Computed values

amorphous Ga-Zn mixed oxide with a molar Ga-to-Zn ratio of 1:5, Ga atom (bonded to 4 O; 3.18 Å from the defect) at an O vacancy holding one H (charge +1; as H on metal; the missing O was bonded to 1 Ga and 3 Zn; nearest metals Ga at 1.8 Å, Zn at 2.1 Å, Zn at 2.6 Å, Zn at 2.8 Å and Ga at 3.2 Å) by DFT (r2SCAN) (remark: not checked against measurements; a learned potential made the glass; without the cell's charged background, about 0.2 eV higher per unit of positive charge; with the core hole its sign may differ) -> ΔEB(Ga 1s, initial state) with respect to the pristine-film Ga average -0.03 eV, initial-state contribution to the Ga 1s binding energy shift, referenced to the same atom with no defect present 0.27 eV
rutile (TiO2), Mo on the Ti site, charge +1, spin 1/2, about Cs symmetry, nucleus: Ti with 6 O at 1.91 to 2.02 Å, 2.99 Å from the atom with the most spin, mean of 2 alike by r²SCAN on HSE06 geometries (remark: its structure isn't quite that of the measured centre) -> integrated spin magnetization in the atom's Voronoi volume 0.019 electrons